DFT results

- amorphous Al2O3 with 7.2 OH per nm², reaction HexSH → C6H13S* + H* (by S-H scission; HexSH = hexanethiol), 1.11 nm² cell: rev-vdW-DF2//r2SCAN+rVV10 (remark: not checked against measurements; one patch of a glass that a learned potential made; the slab has a lower form) ΔE, separated reactants → adsorbed products -0.68 eV
- Langmuir–Hinshelwood step Al(CH3)3* + MoCl4* → Al(CH3)3Cl* + MoCl3* on Mo(110): r2SCAN+rVV10//rev-vdW-DF2 (remark: this method puts whole depositions too far uphill; a pose with a barely broken bond is lower) surface reaction energy ΔE, each adsorbate in its own cell 1.61 eV